Simulation summary

compound & space group & theory & remark & energy of mixing from ScZrGe2As2 and ScZrSi2As2 in the P4mm structure [meV/atom] \\
\hline
Sc$_2$Zr$_2$Si$_3$GeAs$_4$ & Fmm2 & PET-MAD-S 1.6 (machine-learned potential) & doubtful: the cell and its end members may not have kept one structure & 2.569 \\